HgCd4Te5 [R3m]
functional: r2SCAN+rVV10
nearest neighbours (Cd–Te): 2.82 Å
nearest neighbours (Hg–Te): 2.83 Å

Al6AuPtLa2 [P4mm, No. 99]
functional: PBEsol with spin–orbit coupling
resistivity at 300 K (a): 26 μΩ cm
resistivity at 300 K (c): 41 μΩ cm

SrCoSe2O8 [R-3, No. 148]
functional: r2SCAN+U
rms displacement along one axis at 0 K (Sr): 0.050 Å
rms displacement along one axis at 0 K (Co): 0.043 Å
rms displacement along one axis at 0 K (Se): 0.037 Å
rms displacement along one axis at 0 K (O): 0.062 Å

gadolinium aluminate (GdAlO3) [R-3c, No. 167]
functional: r²SCAN
mean on site force constant (Gd): 209 N/m
mean on site force constant (Al): 338 N/m
mean on site force constant (O): 227 N/m